Within optPBE-vdW, NiMn2As in F-43m, #216 is found to have a magnetic moment of 1.06 μB/atom.
Neutral antisite S on the Re sublattice (site 1 of 2) in Re2Mo3S7Te3 in Cm, #8 (30-atom cell, chemical potentials of the pure elements) was studied in DFT-r2SCAN (remark: doubtful: it includes the strain energy of another functional's geometry), where its formation energy equals 2.69 eV.
Within DFT-r2SCAN, Ni2PtCo3Mn2 in Cmmm, #65 is found to have a calculated band gap of 0.00 eV.
The (101) surface plane of Ti3Sb in I4/mcm, #140 (11.6 Å thick layer) was studied in r²SCAN+SOC, where its density of states within about 0.2 eV of the Fermi level equals 0.951 states/eV per atom.